Computed values

CdCs2AsH in P21/m was studied in HSE06, where its absorption edge at α = 10 μm⁻¹ equals 2.352 eV, its optical reflectance for 589 nm light equals 23.81 %, its real part of the complex refractive index at 589 nm equals 2.906, its 589 nm extinction coefficient equals 0.016, its real part of the complex refractive index at 193 nm equals 1.691 and its 193 nm extinction coefficient equals 1.177.

Within HSE06, BiAlAg2O4 in P2/m is found to have a heat of formation of -1.2 eV per atom.